Simulation summary

With hybrid DFT (HSE06), we obtain for YCoH6 (R-3m) a computed smallest valence-to-conduction band gap at the same k-point of 3.487 eV, a hole effective mass (harmonic mean over directions) of 0.330 m₀, a G_VRH of 56.73 GPa, a VRH Young's modulus of 139.4 GPa, a c11 of 190.5 GPa and a c12 of 47.02 GPa.

Calculations on orthorhombic BiGaO4 (Cmmm) with hybrid DFT (HSE06) yield a computed smallest valence-to-conduction band gap at the same k-point of 0.771 eV.

Calculations on monoclinic ZnBa2O2Cl2 (C2/m) with hybrid DFT (HSE06) yield a computed smallest valence-to-conduction band gap at the same k-point of 5.735 eV.

Calculations on MgPb2Sn3Te6 (C2/m) with hybrid DFT (HSE06) yield a computed smallest valence-to-conduction band gap at the same k-point of 1.078 eV.